DFT-HSE06 gives the (11$\bar{2}$0) surface plane of Ni$_3$GeSi (space group P$\bar{6}$m2, No. 187) (11.4 Å thick layer) a work function of 4.94 eV.